Simulation summary

We ran r2SCAN+U on V7PtMg32O40 [P2/m, No. 10] and found that its volume per atom is 9.6 Å^3/atom.